[DFT (PBEsol)] Ga2InN3 [P3m1, trigonal], Mg at the In position, 1 out of 4: lattice parameter along the a axis = 3.257 angstrom, unit-cell edge length c = 8.135 angstrom, avg. dopant–NN distance (4 neighbors) = 2.037 angstrom, relative change in mean atomic volume = -1.948 %
[DFT (LDA)] RhCo [Pmmn]: lattice parameter along the a axis = 2.590 angstrom, b lattice parameter = 4.142 angstrom, unit-cell edge length c = 4.405 angstrom, ρ_calc = 11.37 g/cm3, mean nearest-neighbor separation = 2.513 angstrom, minimum nearest-neighbour distance = 2.513 angstrom
[DFT (PBEsol)] Ta2W3Mo [Cmm2]: lattice parameter along the a axis = 3.175 angstrom, b lattice parameter = 4.545 angstrom, unit-cell edge length c = 13.49 angstrom, ρ_calc = 17.22 g/cm3, mean nearest-neighbor separation = 2.724 angstrom, minimum nearest-neighbour distance = 2.696 angstrom
[DFT (r2SCAN)] Sn3Ge4Si3 [Cm, monoclinic]: lattice parameter along the a axis = 13.71 angstrom, b lattice parameter = 4.162 angstrom, unit-cell edge length c = 10.14 angstrom
[DFT (r2SCAN)] In2GaAl2As5 [R3m]: lattice parameter along the a axis = 4.132 angstrom, unit-cell edge length c = 50.77 angstrom, ρ_calc = 4.830 g/cm3, mean nearest-neighbor separation = 2.499 angstrom, minimum nearest-neighbour distance = 2.446 angstrom
[DFT (PBE)] fcc Ir [Fm-3m]: lattice parameter along the a axis = 3.872 angstrom, ρ_calc = 22.00 g/cm3, mean nearest-neighbor separation = 2.738 angstrom, minimum nearest-neighbour distance = 2.738 angstrom [lab value: a = 3.839 Å (293 K), density = 22.56 g/cm³ (fcc, 293.15 K)]
[DFT (LDA)] SrTiO3 [P4mm], Sc substituting for Ti, 25% Sc: lattice parameter along the a axis = 3.902 angstrom, unit-cell edge length c = 3.905 angstrom, avg. dopant–NN distance (6 neighbors) = 2.020 angstrom, relative change in mean atomic volume = 3.527 %
[DFT (PBE)] SrZrNb2O8 [C2, monoclinic]: lattice parameter along the a axis = 7.140 angstrom, b lattice parameter = 11.20 angstrom, unit-cell edge length c = 5.120 angstrom
[DFT (r2SCAN)] Hg3STe2 [P3m1, trigonal], vanadium at the Hg position (next to 4 Te), 1 out of 12: lattice parameter along the a axis = 4.475 angstrom, unit-cell edge length c = 11.05 angstrom, avg. dopant–NN distance (4 neighbors) = 2.696 angstrom, relative change in mean atomic volume = -1.242 %
[DFT (PBEsol)] ScAgGe [P-62m], Ga substituting for Ge (next to 3 Ag and 6 Sc), 1 in 9: lattice parameter along the a axis = 6.821 angstrom, unit-cell edge length c = 3.996 angstrom, avg. dopant–NN distance (9 neighbors) = 2.762 angstrom, relative change in mean atomic volume = 0.220 %
[DFT (r2SCAN)] Sc2InAlN4 [I-4m2], Ga substituting for Sc (site 1 of 2), 1 in 8: lattice parameter along the a axis = 4.468 angstrom, unit-cell edge length c = 8.805 angstrom, avg. dopant–NN distance (6 neighbors) = 2.243 angstrom, relative change in mean atomic volume = -1.088 %
[DFT (PBEsol)] WCrSi4 [C2/m, monoclinic]: lattice parameter along the a axis = 8.278 angstrom, b lattice parameter = 3.141 angstrom, unit-cell edge length c = 6.255 angstrom, ρ_calc = 7.676 g/cm3, mean nearest-neighbor separation = 2.524 angstrom, mean W–neighbor distance (10 nearest neighbors) = 2.582 angstrom